First-principles data

ordered Al0.5In0.5O in I4mm / DD-r2SCANH / computed minimum direct band gap 4.455 eV
Hf3PdAg2 in P4/mmm / PET-OMat-S (machine-learned potential) (remark: doubtful: it relaxed to a cell whose proportions differ from the given one's by over 8%) / formation energy -0.15 eV per atom
ScGe2SbS5 in Cm / optPBE-vdW / formation energy -0.82 eV per atom
Ca2MgF6 in I4/mmm / rSCAN / hole conductivity effective mass (directional harmonic mean) 2.762 mₑ
Ag2PbS2Te in Imm2 / HSE06 (remark: doubtful: it includes the strain energy of another functional's geometry) / formation energy -0.14 eV per atom
EuIn2O4I in P4/mmm / HSE06 / formation energy -1.66 eV per atom
PtCu in P4mm / r2SCAN+SOC / formation energy -0.11 eV per atom
AlB4N5 in R3m, at 20 GPa / r2SCAN-L / computed minimum direct band gap 4.278 eV
SrCaAu2Ga2 in P-3m1, uniaxially strained by +1.5% along [1-100], zero transverse strain / HISS / DOS within ~0.2 eV of EF 0.420 states/eV per atom / elastic strain energy 1.760 meV per atom / uniaxial stress σ (positive in tension) 1.725 GPa
Sn4BN3 in Pm-3m / PET-OMAD-S (machine-learned potential) (remark: without LO-TO splitting) / top zone-centre optical mode 524 1/cm
Hf2V3Co in R-3m, uniaxially strained by +2% along [11-20] / r2SCAN (remark: without LO-TO splitting) / top zone-centre optical mode 327 1/cm
Cd2TiSe2S2 in Fmm2 / PET-OMAD-S (machine-learned potential) (remark: without LO-TO splitting) / top zone-centre optical mode 418 1/cm